Simulation summary

a-InGaZnO4 model prepared by cooling at 270 K/ps, O atom (neighbours Ga at 1.84 Å (which has 4 O), Ga at 1.91 Å (4 O), Ga at 1.96 Å (4 O)), defect-free quenched configuration #3 | LAK ΔSCF on r2SCAN geometries (remark: not checked against measurements; a learned potential made the glass) | O 1s binding energy relative to the average for oxygen in the defect-free film 1.18 eV